V6GaSi [Amm2, #38] / DFT (r2SCAN) / C44 88.8 GPa / C55 64.9 GPa / C66 114 GPa